First-principles data

Compound	Symmetry	Case	Method	Relaxation volume in a 216-site supercell [Å³]	d<sub>min</sub>(defect–Cu) [angstrom]	Bader charge of the Y defect atom [e]
Cu	Fm-3m	substitutional yttrium impurity	DFT (r2SCAN)	17.4	2.68	1.52